rev-vdW-DF2//r2SCAN+rVV10 run on Ge(111), with one H on each top Ge atom, etch step (*Ge)GeCl3 + Cl2(g) → *GeCl + GeCl4(g) (Cl2 breaking the last Ge-Ge back bond; once the site has reacted with 2 HCl), 1.25 nm² cell (remark: not checked against measurements; may include the relief of strain in an etched pit) finished: net energy change from isolated reactants to isolated products = -2.07 eV
RPBE//rev-vdW-DF2 run on the reaction HCOOH* → CHOH* + O* on Ru(0001) precovered with 2.9 PF3 per nm², 1.02 nm² cell (remark: not checked against measurements; an adsorbed state may be short-lived) finished: surface reaction energy ΔE, each adsorbate in its own cell = 0.07 eV
r2SCAN+rVV10//rev-vdW-DF2 run on reaction Ru(Me-amd)(CO)2* → Ru(Me-amd)(CO)* + CO* on Al/Ru-terminated RuAl(110), Me-amd: N,N'-dimethylacetamidinate (remark: this method puts whole depositions too far uphill; the slab's lower magnetic state isn't used) finished: surface reaction energy ΔE, each adsorbate in its own cell = -0.16 eV
HSE06-D3(BJ)//r2SCAN+rVV10 run on (101)-oriented alpha-cristobalite SiO2 with a silanol number of 4.9 OH/nm2 (all single silanols), reaction O-TaCl3(OH)* + H2O → O-TaCl2(OH)2* + HCl (co-reactant's ligand exchange; following O-H* + TaCl5 → O-TaCl4* + HCl and then O-TaCl4* + H2O → O-TaCl3(OH)* + HCl; the grafted Ta is bonded to one O and one OH of the surface), computational cell spanning 1.63 nm^2 (remark: not checked against measurements) finished: net energy change from isolated reactants to isolated products = 0.07 eV, ΔE from infinitely separated reactants to infinitely separated products for the best of the sites tested = -0.10 eV, ΔE_rxn from separated reactants to products still adsorbed on the surface = -0.38 eV, desorption energy E_des of the gaseous product = 0.45 eV
optB88-vdW//rev-vdW-DF2 run on ligand dissociation Rh(C2H4)(acac)* → acac* + Rh(C2H4)* on the (100) facet of Rh, acac: acetylacetonate (remark: this method puts whole depositions too far uphill) finished: surface reaction energy ΔE, each adsorbate in its own cell = 0.16 eV
r2SCAN+rVV10//rev-vdW-DF2 run on surface reaction Ni(CH3N(CH3)CH2C(CH3)O)(ads) → Ni(ads) + CH3N(CH3)CH2C(CH3)O(ads) on NiAl(100) (Al termination) (remark: this method puts whole depositions too far uphill) finished: surface reaction energy ΔE, each adsorbate in its own cell = -0.29 eV
rev-vdW-DF2 run on the reaction CH3NC(CH3)(O)NCH3* → Me-amd* + O* on Co(0001), Me-amd: N,N'-dimethylacetamidinate (remark: not checked against measurements) finished: surface reaction energy ΔE, each adsorbate in its own cell = -1.27 eV
rev-vdW-DF2//r2SCAN+rVV10 run on H-covered Si(111) surface, apart from the reacting sites, reaction F* + H* → HF(g) (recombinative desorption) at two neighbouring top atoms (Ge-F and Ge-H), 1.15 nm² simulation cell (remark: not checked against measurements; a state with two lone dangling bonds may have a lower, spin-polarized form) finished: reaction energy ΔE_r to the isolated products = 2.02 eV, reaction energy ΔE before by-product desorption, products adsorbed = 1.46 eV, E_des of the gaseous product = 0.56 eV
r2SCAN+rVV10//rev-vdW-DF2 run on surface reaction CH3N(CH2)CH2* → CH3NCH2* + CH2* on θ-phase CuAl2(101) (Al/Cu termination) (remark: not checked against measurements) finished: surface reaction energy ΔE, each adsorbate in its own cell = -0.47 eV
RPBE//rev-vdW-DF2 run on dissociation of adsorbed Si3H8 into adsorbed SiH3SiH2SiH2 and H on the Br-covered, Si-terminated Mo3Si(110) surface (7.4 Br nm⁻²), periodic surface cell of 1.35 square nanometres (remark: not checked against measurements; it may split as it lands) finished: surface reaction energy ΔE, each adsorbate in its own cell = 1.09 eV
r2SCAN+rVV10//rev-vdW-DF2 run on reaction Ir(C2H4)2(Cp)* → Ir(cyclo[CCHCHCHCH])(C2H4)2* + H* on Ir(211) (remark: this method puts whole depositions too far uphill; an adsorbate's ring lies on the surface, and has nearly left its metal) finished: surface reaction energy ΔE, each adsorbate in its own cell = -0.85 eV
rev-vdW-DF2 run on reaction TiCpCl3* → TiCl3* + (Cp)* on Si/Ti-terminated Ti5Si3(0001) (remark: this method puts whole depositions too far uphill; the program warned about an electronic state) finished: surface reaction energy ΔE, each adsorbate in its own cell = -1.88 eV
r2SCAN on r2SCAN+rVV10 geometries run on organosilicate glass (SiCOH) with one methyl group to three Si (modelled as Si30C10O55H30), reaction Si-O + CH3OH → Si-OCH3 + H-O of one molecule with one Si-O bond, at one 1.63 Å bond picked for a low transition state, with the attacked Si bonded to 4 O, and the leaving O to 2 Si at an angle of 126° to the bond (remark: the same calculation in r2SCAN+rVV10 missed its lab check on reaction energies; the glass is a bond-switching model) finished: energy of reaction from the separated gas molecule and glass, negative when energetically favored = -0.05 eV
optB88-vdW//rev-vdW-DF2 run on the reaction CF3* → CF2* + F* on Pt(111) (remark: not checked against measurements) finished: surface reaction energy ΔE, each adsorbate in its own cell = 0.67 eV
r2SCAN+rVV10//rev-vdW-DF2 run on CHCHCHCHCCH(ads) → CHCCHCHCHC(ads) + H(ads) on the Cu(111) surface (remark: not checked against measurements) finished: surface reaction energy ΔE, each adsorbate in its own cell = 0.03 eV
RPBE//rev-vdW-DF2 run on CH3OH(ads) → CH3O(ads) + H(ads) on Mo(110) at a PF3 precoverage of 3.6 nm⁻², periodic surface cell of 1.12 square nanometres (remark: not checked against measurements) finished: surface reaction energy ΔE, each adsorbate in its own cell = -1.23 eV
r2SCAN+rVV10 run on Si(100)-(2×1):F with one F on each dimer atom, etch step (*Si)2(*SiF)CF + F(g) → (*Si)(*SiF)CF2 + *Si• (F• breaking the C-Si back bond, from the C side; C in place of the reacting Si atom), in-plane supercell area: 1.18 nm2 (remark: not checked against measurements) finished: ΔE_rxn (separated reactants → product) = -2.16 eV
PBE0-D3(BJ) on r2SCAN+rVV10 geometries run on non-crystalline La2O3, reaction La-O + H2 → La-H + H-O of one molecule with one La-O bond, attack on La bonded to 7 O, cleaving one typical 2.41 Å bond to O that links 3 La, at 104° and 122° to that bond (remark: the same calculation in r2SCAN+rVV10 missed its lab check on reaction energies; a learned potential made the glass; other bonds change too; the search is unsure in glasses with a metal; the attacked bond doesn't fully break; includes a lasting rearrangement of the glass; the product is barely a minimum) finished: energy of reaction from the separated gas molecule and glass, negative when energetically favored = 0.80 eV
rev-vdW-DF2 on r2SCAN+rVV10 geometries run on non-crystalline La2Si2O7, reaction Si-O + H2 → Si-H + H-O of one molecule with one Si-O bond, at one 1.59 Å bond of the attacked SiO4 unit, selected for low transition-state energy, the leaving O bound to 1 Si and 2 La at 94° and 114° from the bond (remark: the same calculation in r2SCAN+rVV10 missed its lab check on reaction energies; a learned potential made the glass; other bonds change too; the search is unsure in glasses with a metal; the attacked bond doesn't fully break) finished: energy of reaction from the separated gas molecule and glass, negative when energetically favored = 0.97 eV
PBE0-D3(BJ) on r2SCAN+rVV10 geometries run on amorphous HfAl2O5, reaction Hf-O + HCl → Hf-Cl + H-O of one molecule with one Hf-O bond, lowest found in a search over such bonds (remark: the same calculation in r2SCAN+rVV10 missed its lab check on reaction energies; a learned potential made the glass; the search is unsure in glasses with a metal; the attacked bond doesn't fully break) finished: energy of reaction from the separated gas molecule and glass, negative when energetically favored = -0.79 eV
r2SCAN+rVV10//rev-vdW-DF2 run on reaction Hf(cyclo[CCHCHCHCH])Cp(NH)* → HfCp(NH)* + cyclo[CCHCHCHCH]* on Hf/N-terminated HfN(100) (remark: this method puts whole depositions too far uphill) finished: surface reaction energy ΔE, each adsorbate in its own cell = 0.89 eV
r2SCAN+rVV10//rev-vdW-DF2 run on surface reaction H2O_ads + I_ads → HI_ads + OH_ads on Si-terminated Mo5Si3(110) (remark: not checked against measurements) finished: surface reaction energy ΔE, each adsorbate in its own cell = 0.95 eV
HSE06-D3(BJ)//r2SCAN+rVV10 run on LaF3(0001) facet, ligand transfer F* + BCl3 → Cl* + BFCl2, which hands Cl to a top La atom (originally bonded to 9 F; already with 1 Cl in place of as many F), in-plane supercell area: 1.33 nm2 (remark: not checked against measurements; other bonds change too) finished: energy of reaction between the separated reactants and the separated products = -0.83 eV, reaction energy to the adsorbed products, referenced to the separated reactants, excluding desorption = -1.26 eV, desorption energy (E_des) of the gas-phase product = 0.43 eV
optB88-vdW//rev-vdW-DF2 run on Si2H6(ads) → SiH3SiH2(ads) + H(ads) on Si-terminated PtSi(011), axes b < a < c, at an Si precoverage of 15.8 nm⁻², periodic surface cell of 1.58 square nanometres (remark: not checked against measurements; the surface itself rearranges; the layer rearranges into a lower form than its reference; an adsorbed state may be short-lived; the search may have missed a lower arrangement of the layer) finished: surface reaction energy ΔE, each adsorbate in its own cell = -1.55 eV
r2SCAN+rVV10 run on 3/4-ML Cl-covered GaN(0001) (ML = one Cl per top Ga), ligand transfer Cl* + HCOOH → HCOO* + HCl, which hands HCOO to a top Ga atom (originally bonded to 3 N and 2 Cl), in-plane supercell area: 1.05 nm2 (remark: not checked against measurements; other bonds change too; the polar slab has an unscreened field; the product has a lower form) finished: energy of reaction between the separated reactants and the separated products = 0.42 eV
rev-vdW-DF2//r2SCAN+rVV10 run on otherwise adsorbate-free InP(110) surface, reaction AsH2* → AsH* + H* (decomposition of an adsorbed fragment; the group's H moves to a surface P atom that is three or more bonds from its site) at two bonded surface atoms (In-AsH2 and P-H), 1.47 nm² simulation cell (remark: not checked against measurements) finished: Δ_rE = 0.50 eV
r2SCAN+rVV10 run on non-crystalline La2Hf2O7, reaction Hf-O + H2 → Hf-H + H-O of one molecule with one Hf-O bond, at one 2.15 Å bond picked for a low transition state and for a low product, with the attacked Hf bonded to 6 O, and the leaving O to 2 Hf and 2 La at angles of 90°, 123° and 126° to the bond (remark: this method missed its lab check on reaction energies; a learned potential made the glass; other bonds change too; the search is unsure in glasses with a metal; the energy may include a settling of the glass) finished: energy of reaction from the separated gas molecule and glass, negative when energetically favored = -0.02 eV
HSE06-D3(BJ)//r2SCAN+rVV10 run on OH-covered a-Ta2O5 with 4.7 OH nm⁻², reaction O-H* + O-Zr(NEtMe)3* → (O)2Zr(NEtMe)2* + HNEtMe (later ligand exchange; following O-H* + Zr(NEtMe)4 → O-Zr(NEtMe)3* + HNEtMe; the grafted Zr is bonded to one O and one OH of the surface), 1.27 nm² simulation cell (remark: not checked against measurements; one patch of a glass that a learned potential made) finished: reaction energy to separated products at the most favorable site found = -0.46 eV
rev-vdW-DF2 run on the reaction NH2* + O* → NH* + OH* on Al/Cu-terminated η2-CuAl(001) (axes b < c < a) (remark: not checked against measurements) finished: surface reaction energy ΔE, each adsorbate in its own cell = 0.78 eV
optB88-vdW//rev-vdW-DF2 run on the reaction SiH3CH3* → CH3* + SiH3* on Co/Si-terminated CoSi(100) precovered with 2.6 acac per nm², 1.56 nm² cell, acac: acetylacetonate (remark: not checked against measurements) finished: surface reaction energy ΔE, each adsorbate in its own cell = 0.80 eV
rev-vdW-DF2 on r2SCAN+rVV10 geometries run on Si-rich hydrogenated amorphous silicon nitride (a-SiN:H, 13 at.% H, Si52N56H16 supercell), reaction Si-N + HCl → Si-Cl + H-N of one molecule with one Si-N bond, a single 1.75 Å bond taken as typical, Si under attack has 1 Si–H and 3 Si–N bonds, leaving N bridges 3 Si with angles of 108° and 133° to the attacked bond (remark: the same calculation in r2SCAN+rVV10 missed its lab check on reaction energies; the glass is a bond-switching model) finished: energy of reaction from the separated gas molecule and glass, negative when energetically favored = 0.19 eV
r2SCAN on r2SCAN+rVV10 geometries run on amorphous LaAlO3, reaction Al-O + CH3OH → Al-OCH3 + H-O of one molecule with one Al-O bond, at one 1.78 Å bond picked for a low transition state and for a low product, with the attacked Al bonded to 4 O, and the leaving O to 3 Al and 1 La at angles of 91°, 92° and 175° to the bond (remark: the same calculation in r2SCAN+rVV10 missed its lab check on reaction energies; a learned potential made the glass; other bonds change too; the search is unsure in glasses with a metal; the attacked bond doesn't fully break) finished: energy of reaction from the separated gas molecule and glass, negative when energetically favored = -0.12 eV